Calculated properties

the gas-phase protolysis RuCp2 + HCOOH → Ru(HCOO)Cp + CpH | ωB97X-D3(BJ) | Ru-O distance (new bond in the first product) 2.16 Å | Ru-O Mayer bond order (new bond in the first product) 0.78 | Hirshfeld charge on the Ru in the first product 0.38 e | H-C distance (new bond in the second product) 1.11 Å | H-C Mayer bond order (new bond in the second product) 0.92
bare Co(0001), reaction MoF6 → MoF5* + F*, 0.84 nm² cell | r²SCAN+rVV10 | Bader charge of the reacting Co atom at the transition state 0.05 e | Bader charge of the reacting Mo atom at the transition state 2.40 e | Bader charge of the reacting F atom at the transition state -0.72 e